Simulation summary

- Cl substituting for Sc at the Al3Sc(111)/Ta-terminated WC-type TaN(0001) coincidence interface, one solute atom per 0.87 nm², with TaN strained -1.6% and -1.6% to fit a 1:4 surface-cell match at 0° rotation: r2SCAN (remark: not checked against measurements; an idealized interface, with no sites tried inside the TaN; the host has moments that may be an artifact; the conductor would break within itself first) free-surface segregation energy from a substitutional site in bulk Al3Sc (negative if bound), solute on the Al3Sc fracture surface -3.29 eV
- chlorine substituted for scandium at the coincidence-site-lattice (CSL) interface of Al3Sc(111) and Ti(0001), interfacial solute density of one atom per 0.87 nm², 1:4 surface cells in coincidence at 0°, titanium layer strained by -1.6% and -1.6%: r2SCAN (remark: not checked against measurements; an idealized interface, with no sites tried inside the Ti; the conductor would break within itself first) free-surface segregation energy from a substitutional site in bulk Al3Sc (negative if bound) (solute on the Ti fracture surface) -4.31 eV
- S substituting for Al at the metastable form of the coincidence interface of Al3Sc(111) with N-terminated wurtzite AlN(000-1), one solute atom per 1.16 nm², with AlN strained 3.2% and 3.2% to fit a 4:13 surface-cell match at 13.9° rotation: r2SCAN (remark: not checked against measurements; an idealized interface, with no sites tried inside the AlN; the clean interface may be only metastable; the fracture surfaces are metastable; the conductor would break within itself first) free-surface segregation energy from a substitutional site in bulk Al3Sc (negative if bound), solute on the Al3Sc fracture surface -3.40 eV
- chlorine substituted for aluminum at the coincidence-site-lattice (CSL) interface of Al3Sc(111) and Ru(0001), interfacial solute density of one atom per 0.87 nm², 3:13 surface cells in coincidence at 16.1°, ruthenium layer strained by 2.7% and 2.7%: r2SCAN (remark: not checked against measurements; an idealized interface, with no sites tried inside the Ru; the two sides sheared, so it depends on the coverage; the conductor would break within itself first) free-surface segregation energy from a substitutional site in bulk Al3Sc (negative if bound) (solute on the Ru fracture surface) -3.03 eV